DFT-r2SCAN run on orthorhombic Ti₃V₁₃ in #38 finished: saturation magnetisation μ_0M_s = 0.14 T, spin polarization ratio at the Fermi level = 3 %